Calculated properties

* Hf$_3$Ru$_2$Ir (P4/mmm): SCAN+rVV10 density of states within about 0.2 eV of the Fermi level 0.469 states/eV per atom
* TlRhF$_6$ (R$\bar{3}$): rev-vdW-DF2 (remark: doubtful) hole mass (harmonic mean over directions) 5.354 m_e